| Crystal | Space group | System | Method | Remark | Result |
|---|---|---|---|---|---|
| TiSi2 | Fddd | Pd migration by the vacancy mechanism, on Si's site, paired with a vacancy of Si, axes a < b < c | RPBE on r²SCAN geometries | not checked against measurements; an upper bound; activation energies built on it missed their lab check | migration barrier (within the (001) plane) 1.08 eV; upper bound on the migration barrier (in all three dimensions) 1.11 eV; top of the highest hop in which the guest moves (above the lowest guest-vacancy pair) 0.93 eV |
| zinc-blende Ge₀.₅Si₀.₅ | - | Mg_Ge defect | r²SCAN with HSE06 band edges | a charge may not be stable | zero phonon line (electron capture at charge 0) 0.67 eV; relaxation energy (electron capture at charge 0) 0.09 eV; mean phonon energy (electron capture at charge 0) 37 meV; lower bound on the Huang Rhys factor (electron capture at charge 0) 2.5; classical barrier to nonradiative capture (electron capture at charge 0) 0.87 eV; emission width at 300 K (electron capture at charge 0) 0.18 eV |
| aqueous-phase Ge–H scission of GeF₃-H by the HF₂⁻ ion | - | 3 further explicit waters, etchant at 1 mol/L, associative path | ωB97M-V/SMD//B3LYP-D4 | this method missed its lab check | Gibbs energy of the reactant complex relative to the separated reactants (25 °C) 32.7 kJ/mol; Gibbs energy of the first intermediate relative to the separated reactants (adduct, 25 °C) -21.9 kJ/mol; Gibbs energy of the second transition state relative to the separated reactants (Ge-F forms and H transfer, 25 °C) -10.3 kJ/mol; Gibbs energy of the second intermediate relative to the separated reactants (adduct, 25 °C) -19.9 kJ/mol; Gibbs energy of the third transition state relative to the separated reactants (Ge-H breaks and H transfer, 25 °C) 35.1 kJ/mol; Gibbs energy of the product complex relative to the separated reactants (25 °C) -78.6 kJ/mol |
| Pca2₁ ZrO₂ with 12.5% Sn on the cation sites | - | stress-free, one quasi-random Zr28Sn4O64 cell, single domain, axis 1 the long one and 3 along the polarization as counted from fluorite | PBEsol | not checked against measurements | piezoelectric constant d33 -4.4 pm/V; piezoelectric constant d31 -9.1 pm/V; piezoelectric constant d32 -2.2 pm/V; piezoelectric constant d15 -5.8 pm/V; piezoelectric constant d24 6.4 pm/V; piezoelectric constant d33,f of a clamped film (along c) -6.86 pm/V |